Formula; Symmetry; System; Method; Remark; Energy relative to the ordered I4/mmm structure [meV atom⁻¹]
BiCa₄Te₂Br; Cmme, no. 67; -; r²SCANh; doubtful: it includes the strain energy of another functional's geometry; 18.17
Mo₅W₂Ta; P4₂/mmc, no. 131; -; LDA; doubtful: it includes the strain energy of another functional's geometry; 1.266
CuAu₂; Cmmm, no. 65; -; WC; doubtful: it includes the strain energy of another functional's geometry; 20.49
PdMoNb₆; Cmmm, no. 65; -; vdW-DF3-opt2; doubtful: it includes the strain energy of another functional's geometry; -29.50
Au₂Ni; Cmcm, no. 63; -; RPA@r²SCAN; -; 42.01
GaAlAu₄Y₆; Pmmm, no. 47; -; HISS; doubtful: it includes the strain energy of another functional's geometry; -3.085
AgPt₂; Cmmm, no. 65; -; EAM (force field); -; 58.88
PdCo₂Fe₄Mn; P4₂/mmc, no. 131; -; HSE06; doubtful: it includes the strain energy of another functional's geometry; -7.600
Ba₄SbTe₂I; F222, no. 22; -; HSE03; doubtful: it includes the strain energy of another functional's geometry; 19.66
Pt₉Pd₃Sc₂Mg₂; Cm, no. 8; Cm order with 33% unlike pairs; r²SCAN+SOC; doubtful: it includes the strain energy of another functional's geometry; 2.434
Cd₃SnSe₄; P2/c, no. 13; -; OFR2; doubtful: it includes the strain energy of another functional's geometry; -10.79
Bi₃La₄Te; Cmmm, no. 65; -; r²SCAN+SOC; doubtful: it includes the strain energy of another functional's geometry; 1.642
Ti2TaMo5; P42/mmc; -; LDA; doubtful: it includes the strain energy of another functional's geometry; 1.550
CuPd₃Mg₄; Cmcm, no. 63; -; HSE12s; doubtful: it includes the strain energy of another functional's geometry; -0.065
BiAgSb₂Te₄; Cmmm, no. 65; -; AM05; doubtful: it includes the strain energy of another functional's geometry; -20.95
SnCdPb₂Te₄; F222, no. 22; -; PET-OMat-S (machine-learned potential); -; -6.435
Sc2TiN3; Cmcm; -; r²SCAN+D3(BJ); doubtful; -0.448
Ca₄Zn₂N₂BiSb; P4/mmm, no. 123; P4/mmm order with 0% unlike pairs; vdW-DF3-opt1; doubtful: it includes the strain energy of another functional's geometry; -1.758
Yb₄SiSe₃; Cmmm, no. 65; -; HSE06; doubtful: it includes the strain energy of another functional's geometry; -12.70
Zn₄CuIr₃; Cmcm, no. 63; -; optB88-vdW; doubtful: it includes the strain energy of another functional's geometry; -10.74
AuAgRh₂Ba₄N₂; P4/mmm, no. 123; P4/mmm order with 0% unlike pairs; optB88-vdW; doubtful: it includes the strain energy of another functional's geometry; -0.649
FeAl₂V; I4̄m2, no. 119; -; r²SCAN; doubtful: it includes the strain energy of another functional's geometry; 35.47
Pb₂AcNaS₄; F222, no. 22; -; r²SCANh; doubtful: it includes the strain energy of another functional's geometry; 17.45
Al₃Ru₄Ti; Cmcm, no. 63; -; BEEF-vdW; doubtful: it includes the strain energy of another functional's geometry; 2.177